Calculated properties

Calculations on Al2TeS4 (No. 12) with rVV10 yield a bulk modulus B_0 of 22 GPa.